DFT results

Si dangling bond (back-bonded to two Ge and one O) near the HfO₂/SiO₂/Si₀.₇₅Ge₀.₂₅(001) interface with Si₀.₇₅Ge₀.₂₅ strained to Si, 0.4 Å into the Si0.75Ge0.25 from interface 4, the lower (001) face of Si0.75Ge0.25 against SiO2, total charge -1, reaction: Si-H → H in one of that atom's back bonds | DFT-HSE06 (remark: one path at one site in one model; this method missed its lab check) | energy of the transition state relative to the neutral passivated site alone and an electron at the conduction edge of Si0.75Ge0.25 2.30 eV